DFT results

rutile GeO2 (P42/mnm) with W on 6.25% of the Ge sites (2.2×10²¹ cm⁻³), periodic array of neutral dopants, at the undoped r2SCAN lattice, site symmetry mmm, no spin-orbit coupling by r2SCAN (remark: not checked against measurements; another form is close in energy, and other methods may prefer it; dopant states pin the Fermi level, so the carrier count is an estimate) => calculated centre of gravity of the majority-spin impurity band in the band gap above the top of the valence band 1.76 eV, calculated low-energy edge of the spin-majority impurity band (IB) in the forbidden gap, measured from the VB top 1.64 eV, calculated E_top − E_VBM of the majority-spin in-gap impurity band 1.84 eV, occupation of the spin-up (majority) impurity band in the bandgap 100 %, projection of the spin-up (majority) in-gap impurity band onto the W atom 77 %, weight on the first coordination shell of W of the majority-spin impurity band (IB) within the bandgap 6 %
Zn2SnO4 (P4122) doped with 3.1×10^21 cm^-3 Ce on Zn sites (12.5% substitution), periodic array of neutral dopants, site beside 4 O, at the undoped r2SCAN lattice, no spin-orbit coupling by HSE06 on r2SCAN geometries (remark: not checked against measurements) => calculated centre of gravity of the majority-spin impurity band in the band gap above the top of the valence band 2.59 eV, calculated low-energy edge of the spin-majority impurity band (IB) in the forbidden gap, measured from the VB top 2.58 eV, calculated E_top − E_VBM of the majority-spin in-gap impurity band 2.60 eV, occupation of the spin-up (majority) impurity band in the bandgap 100 %, projection of the spin-up (majority) in-gap impurity band onto the Ce atom 99 %, weight on the first coordination shell of Ce of the majority-spin impurity band (IB) within the bandgap 1 %